First-principles data

rutile titanium(IV) oxide, Rh-on-Ti substitution, charge 0, spin 1/2, about C2h symmetry, nucleus: Ti with 6 O at 1.92 to 1.99 Å, 3.58 Å from the atom with the most spin, mean of 4 alike by DD-PBE0 on HSE06 geometries (remark: not checked against measurements) → quadrupole coupling eQVzz/h of ⁴⁷Ti -17.1 MHz